Computed values

Compound  Case  Theory  Remark  Result
a-Al₂O₃ (7.2 OH/nm²)  B2H6 adsorbed, surface cell area 1.11 nm²  ωB97M-V//r2SCAN+rVV10  not checked against measurements; includes a surface proton's move; one patch of a glass that a learned potential made; the slab has a lower form  molecular adsorption energy (negative if bound) -0.56 eV
Co at the coincidence interface of Rh(111) with β-Si3N4(0001)  one solute atom per 1.56 nm², matched at 25:3 surface cells, rotated by 30°, Si3N4 strained by 2% and 2%  RPBE  the same calculation in r2SCAN missed its lab check; an idealized interface, with no sites tried inside the Si3N4  Rice-Wang change in the work of separation per solute atom (negative if embrittling) (solute on the Rh fracture surface) 0.01 eV